First-principles data

| formula | space group | functional | result |
|---|---|---|---|
| Ir₃WV₂ | P4/mmm, No. 123 | r2SCAN meta-GGA | net magnetic moment 0.0 μB/atom |
| MnKRbCl₆ | P312, No. 149 | r2SCAN+U+rVV10 | quadrupole coupling size (K) 2.82 MHz; highest NQR line (K) 1.41 MHz; field gradient Vzz (Mn) -0.192 ×10²¹ V/m²; field gradient's asymmetry (Mn) 0.00; quadrupole coupling size (Mn) 1.53 MHz; highest NQR line (Mn) 0.460 MHz |
| C₉H₁₄N₄O | P1̄, No. 2 | r2SCAN+rVV10 shifted to the HSE06 gap | onset of direct absorption at 1 per μm 5.07 eV; computed onset above band gap 0.03 eV; onset of direct absorption at 10 per μm 5.58 eV; direct absorption at 589 nm 0.00 per μm; efficiency of an ideal solar cell 0.5 μm thick by direct absorption 0.0 % |
| CrLi₂F₆ | P2₁/c, No. 14 | r2SCAN+U | net magnetic moment 0.2 μB/atom |
| Sn₂MnTlCl₈ | P1̄, No. 2 | r2SCAN+U+rVV10 shifted to the HSE06 gap | computed onset above band gap 0.17 eV; onset of direct absorption at 10 per μm 2.46 eV; direct absorption at 589 nm 8.1 per μm; efficiency of an ideal solar cell 0.5 μm thick by direct absorption 26.8 % |
| PdNiFe | I4mm, No. 107 | r2SCAN meta-GGA | mean interband ε2 from 800 to 2500 nm 37 |
| Pt₂La₂Ge | Immm, No. 71 | r2SCAN meta-GGA | quadrupole coupling size (Ge) 41.7 MHz; highest NQR line (Ge) 6.83 MHz |
| Tl2Cr2USe6 | C2/m | r2SCAN+rVV10 | electrons per atom (filled shells, Tl 6s) 1.9; band centre from the valence band top (filled shells, Tl 6s) -5.22 eV; electrons per atom (filled shells, Tl 6p) 1.0; electrons per atom (filled shells, Cr 3d) 4.7; band centre from the valence band top (filled shells, Cr 3d) -2.51 eV; electrons per atom (filled shells, U 6d) 2.4 |